r²SCAN run on GeLa2Ni4Si3 (P-4m2) finished: lattice constant a = 4.107 Å, lattice constant c = 9.678 Å